ethanethiol adsorbed on clean NiAl(110), adsorbed as the whole molecule, 1.08 per square nanometre | vdW-DF2 | length of the shortest adsorbate-to-surface S-Ni bond 2.48 angstrom